We ran DFT-HSE06 on a sulfur atom occupying a nitrogen lattice site in α-titanium nitride bromide (remark: further charges may be stable) and found that its transition level above valence band (+1/0) is 1.59 eV and its transition level below conduction band (+1/0) is 0.01 eV.